Calculated properties

Crystal  Symmetry  Theory  Volume [Å³ per atom]
YHgIn2  P4/mmm, no. 123  r²SCAN  24.0